Computed values

PBEsol run on clean Si(001)-(2×1) surface, band of the antisymmetric Si-Cl stretch of Cl bonded to Si (one mode per cell) at the reacting site after the step SiCl2(g) → SiCl2* (at the two atoms of one dimer (bare Si and bare Si)), simulation cell of 2.4 nm² (remark: the product may have lower forms) finished: mean length of the bonds involved in the stretch = 2.056 Å
PBEsol run on amorphous SiO2 with 4.1 OH per nm², band of the antisymmetric C-H stretch of CH3 bonded to N (the higher in wavenumber of 2 such; 4 modes per cell) at the reacting site before the step O-H* + O-Hf(C5H5)(NMe2)2* → (O)2Hf(C5H5)(NMe2)* + HNMe2 (earlier: HfCp(NMe2)3 binds at O-H and loses NMe2 as HNMe2), 1.5 nm² cell (remark: one small patch, and a learned potential made the glass) finished: mean length of the bonds involved in the stretch = 1.105 Å